Computed values

| formula | space group | method | formation energy [eV per atom] |
|---|---|---|---|
| Hg$_2$MoO$_3$(SeO$_3$) | Pbcm, orthorhombic | DFT (r2SCAN) | -1.21 |
| IrZn3 | I4/mmm | DFT (r2SCAN) | -0.26 |